First-principles data

Crystal, Space group, Theory, Remark, Excess enthalpy over a mechanical mixture of R-3m CsHF2 and R-3m TlHF2 [meV per atom]
monoclinic Cs2TlH3F6, C2/m, HSE06, doubtful: it includes the strain energy of another functional's geometry, 0.082